Simulation summary

PrTe2Se (space group No. 63) | r²SCAN+rVV10 | elastic tensor component C11: 117 GPa | elastic tensor component C12: 10.0 GPa | elastic tensor component C13: 73.9 GPa | elastic tensor component C22: 60.3 GPa | elastic tensor component C23: 10.4 GPa | elastic tensor component C33: 116 GPa
PuBaCl6 (space group No. 148) | r²SCAN+U | theoretical smallest direct gap: 1.71 eV | theoretical band gap with SOC: 1.78 eV
PuAcNa2Se4 (space group No. 10) | r²SCAN+rVV10 shifted to the HSE06 gap | theoretical onset energy in excess of the band gap Eg: 0.30 eV | lowest photon energy with direct absorption coefficient α_dir ≥ 10 μm⁻¹: 2.63 eV | direct contribution to the absorption coefficient at 589 nm: 0.00 per μm | limiting efficiency of a 0.5-micrometre-thick solar cell based on the direct absorption spectrum: 12.0 %
CuMg3Si2 (space group No. 62) | r2SCAN | unscreened Drude plasma energy: 3.53 eV | smallest principal Drude plasma energy ħω_p: 2.85 eV | lowest bulk plasmon energy: 14.60 eV | −ε1/ε2 at 633 nm: 0.20 | solar absorptance αs (opaque): 41 % | T_vis of a 10 nm film: 24 %